Compound	System	Functional	Remark	Mo 3d5/2 BE (vs. E_F, one-point calibration to experiment) [eV]	Binding energy offset of the molybdenum 3d5/2 photoemission peak from the substrate's own peak [eV]	Initial-state contribution to the Mo 3d5/2 core-level shift relative to the substrate peak [eV]	Final-state contribution to the Mo 3d5/2 core-level shift relative to the substrate peak [eV]
adsorbate-free Mo (110) facet	surface Mo atom (bonded to 10 Mo, and to C of the adsorbate; 0.1 Å above the adsorbate-free surface's top heavy atom) beside the adsorbed product of the step OMe* → H2C=O* + H* (earlier: OMe is adsorbed alone), adsorption density 0.89 nm⁻²	r²SCAN ΔSCF on r²SCAN+rVV10 geometries	the product may have lower forms	227.78	-0.12	0.01	-0.13